cubic BN, missing B atom, charge -1, spin 1, about Cs symmetry, nucleus: N with 3 B at 1.49 to 1.51 Å, 2.76 Å from the atom with the most spin; PBEsol on HSE06 geometries (remark: not a gapped ground state in this method); ¹⁴N isotropic hyperfine coupling constant 14.0 MHz; ¹⁴N dipolar HFCC A_dip (A∥ = A_iso + 2A_dip) 8.60 MHz; CQ(¹⁴N) -0.56 MHz; spin density integrated over the atom's Voronoi cell 0.336 electrons
β-Si3N4 (P63/m), Ge on Si's site next to a vacancy of Si, charge -1, spin 1/2, about C1 symmetry, nucleus: N with 1 N at 1.48 Å, 1 Si at 1.76 Å and 1 Ge at 1.80 Å, part of the defect, 4.04 Å from the atom with the most spin; DD-PBE0 on HSE06 geometries; ¹⁴N isotropic hyperfine coupling constant -0.23 MHz; ¹⁴N dipolar HFCC A_dip (A∥ = A_iso + 2A_dip) 0.09 MHz; spin density integrated over the atom's Voronoi cell 0.000 electrons